With transition-state theory on r²SCAN+rVV10, we obtain for the reaction SiF4(g) → SiF3* + F* (dissociative adsorption; SiF3 goes to the Si rest atom and F to the Si adatom) at an adatom and the nearest rest atom (bare Si and bare Si) on clean Si(111)-2×2 with adatoms (1.54 nm² cell) (remark: this method missed its lab check on barriers) a log10 of the rate of crossing the barrier in s⁻¹ (from the gas at 1 Torr, per free site, 400 °C) of 1.7, a log10 of the rate of crossing the barrier in s⁻¹ (from the gas at 1 Torr, per free site, 600 °C) of 1.9, a log10 of the rate of crossing the barrier in s⁻¹ (from the gas at 1 Torr, per free site, 800 °C) of 2.0, a log10 of the rate of crossing the barrier in s⁻¹ (from the gas at 1 Torr, per free site, 1000 °C) of 2.1, a log10 of the rate constant of crossing the barrier in s⁻¹ (from the adsorbed state, 400 °C) of 9.7 and a log10 of the rate constant of crossing the barrier in s⁻¹ (from the adsorbed state, 600 °C) of 10.1.

With RPBE on r²SCAN geometries, we obtain for V on Al's site in RhAl (Pm-3m) (remark: not checked against measurements) a solution energy (against bulk V and bulk Al) of 1.80 eV.

With LC-ωPBE-D3(BJ)/SMD//B3LYP-D4, we obtain for acidic In–As hydrolysis (cluster: In(OH)2(H2O)-AsH2, model for: InAs, etchant: aq. H3O⁺) (4 further explicit waters, etchant at 1 mol/L, hydrolysis) (remark: this method missed its lab check; includes the metal's uptake of water; the metal may hold too few waters) a Gibbs energy of the reactant complex relative to the separated reactants (25 °C) of -42.5 kJ/mol, a Gibbs energy of the first transition state relative to the separated reactants (3 H transfers, 25 °C) of 31.9 kJ/mol, a Gibbs energy of the intermediate relative to the separated reactants (with the bond whole and no new group other than water on the metal, 25 °C) of -18.8 kJ/mol, a Gibbs energy of the second transition state relative to the separated reactants (In-As breaks, 25 °C) of 12.9 kJ/mol and a Gibbs energy of the product complex relative to the separated reactants (25 °C) of -13.0 kJ/mol.

Calculations on an adsorbed tungsten cluster of 2 atoms on clean monoclinic WO3(001) (unreacted with the surface) with rev-vdW-DF2 (remark: the same calculation in r2SCAN+rVV10 missed its lab check; an atom lies within the surface; may include a change of the surface itself; rests on an intact structure that is metastable against reacting with the surface) yield an energy of the heaped or upright form less the flat-lying form of 0.06 eV.

Calculations on diffusion of Mn along the (11-21)[1-100] symmetric tilt GB in hcp Ru with RPBE (remark: the same calculation in r2SCAN missed its lab check) yield a segregation energy from its most stable site in bulk Ru (negative if bound) of -0.28 eV.

Calculations on an O vacancy near the interface of Al-doped HfO2/SiO2 on Si(001) (0.8 Å into the amorphous SiO2 from interface 2, the first interface of SiO2 with HfO2, total charge +1, reaction: among the atoms of Si-H-Si, a step that breaks Si-H, O-Si and Hf-O and forms Si-Si, O-Hf, O-Hf, O-H, O-Hf and O-Al) with HSE (remark: one path at one site in one model; a more direct path may be much lower; an end point may not be fully relaxed; may include a change elsewhere in the stack; the products have a lower arrangement; not checked against measurements) yield a reverse barrier of 1.53 eV.

With r²SCAN, we obtain for an O atom (bonded to 1 Ga and 2 Zn; 3.86 Å from the defect) at an O vacancy (charge 0; the missing O was bonded to 3 Zn; nearest metals Zn at 1.6 Å, Zn at 1.7 Å, Zn at 2.1 Å, Zn at 3.0 Å and Zn at 3.0 Å) in amorphous In-Ga-Zn oxide (In:Ga:Zn = 1:1:4) (remark: such values missed their lab check; a learned potential made the glass) a quadrupole coupling C_Q of ¹⁷O of 5.89 MHz and a field-gradient asymmetry η of 0.42.

Calculations on Cl on Se's site next to a vacancy of Zn in zinc-blende ZnSe (F-43m) (charge -1, atom: Se with 3 Zn at 2.38 to 2.40 Å, 2.3 Å from the defect) with PBEsol ΔSCF on r²SCAN geometries (remark: such values missed their lab check, which had only other elements) yield a core-level Se 3d binding-energy shift (relative to the perfect crystal) of -0.96 eV.

Calculations on the pre-reactive complex of the abstraction Zn(CH3)2 + NH2 → Zn(CH2)(CH3) + NH3 in the gas phase (doublet) with ωB97X-D3(BJ) yield a C-H distance (bond that the reaction breaks) of 1.09 Å, a C-H Mayer bond order (bond that the reaction breaks) of 0.97, a N-H distance (bond that the reaction forms) of 3.06 Å and a N-H Mayer bond order (bond that the reaction forms) of 0.00.

Calculations on Y in solid solution in MoP (No. 187) (rich limits set by the pure elements or spontaneous vacancies, ignoring other compounds) with optB86b-vdW on r²SCAN geometries (remark: the same calculation in r2SCAN missed its lab check; this route is in doubt) yield an equilibrium activation energy of diffusion by Mo vacancies, from its most stable site (Mo-rich) of 5.99 eV and an equilibrium activation energy of diffusion by Mo vacancies, from its most stable site (P-rich) of 4.62 eV.

Calculations on Mg on Al's site in θ-Al2O3 (C2/m) (charge 0, spin 1/2, on the Al site with 6 O at a mean 1.93 Å, about C1 symmetry, nucleus: Mg with 6 O at 1.96 to 2.12 Å, part of the defect, 2.12 Å from the atom with the most spin) with r²SCAN on HSE06 geometries (remark: HSE06, which gave the structure, may spread the hole too far) yield a quadrupole coupling eQVzz/h of ²⁵Mg of 6.52 MHz and a net spin on the atom (in its Voronoi cell) of -0.004 electrons.

With r²SCAN, we obtain for an O atom (bonded to 3 In and 1 Zn; 3.85 Å from the defect) at an O vacancy (charge 0; the missing O was bonded to 3 In and 1 Zn; nearest metals In at 2.1 Å, In at 2.1 Å, Zn at 2.6 Å, In at 2.9 Å and Zn at 3.7 Å) in amorphous phase of In-Ga-Zn-O with 10:1:1 cation stoichiometry (remark: such values missed their lab check; a learned potential made the glass) a quadrupole coupling C_Q of ¹⁷O of 3.31 MHz and a field-gradient asymmetry η of 0.65.

With r²SCAN-D4//ωB97X-D3(BJ), we obtain for the gas-phase dissociative ionization e⁻ + NiH(iPr-amd) → NiH⁺ + iPr-amd + 2 e⁻ (iPr-amd: N,N'-diisopropylacetamidinato) (remark: not checked against measurements) a thermochemical threshold energy at 0 K of 11.76 eV.

With r²SCAN, we obtain for Co hopping between interstitial positions in Ta5N6 (No. 193) a Bader charge of Co (in the lowest state) of 0.89 e, a magnetic moment of Co (in the lowest state) of 1.86 μB, a relaxation volume (in the lowest state) of 4.3 Å³ and a shortest Co-N distance (in the lowest state) of 2.08 Å.

With r²SCAN with a full core hole, we obtain for an O atom (neighbours Ga at 1.88 Å (which has 4 O), Ga at 1.88 Å (4 O), Ga at 1.94 Å (4 O); 2.22 Å from the defect) at an O vacancy (charge +2; the missing O was bonded to 2 In and 2 Ga; nearest metals Ga at 1.7 Å, Ga at 2.2 Å, In at 2.5 Å, In at 2.9 Å and Ga at 3.1 Å) in amorphous In-Ga mixed oxide with a molar In-to-Ga ratio of 1:5 (remark: such values missed their lab check; a learned potential made the glass; includes a lasting rearrangement of the glass) a shift of the onset of the O K-edge absorption (relative to the same atom without the defect) of 0.63 eV and a shift of the centroid of the O K-edge absorption (relative to the same atom without the defect) of -0.04 eV.

Calculations on the Al-Mo pair (AlIn–MoIn) in c-In2O3 (charge +2, spin 1/2, on the In site with 6 O at a mean 2.18 Å and the In site with 6 O at a mean 2.19 Å, about C1 symmetry, nucleus: In with 6 O at 2.11 to 2.27 Å, 3.34 Å from the atom with the most spin) with r²SCAN on HSE06 geometries (remark: the isotropic part lacks core polarization) yield an isotropic ¹¹⁵In hyperfine coupling a of 302 MHz and an axial ¹¹⁵In hyperfine coupling b (A∥ = a + 2b) of 4.58 MHz.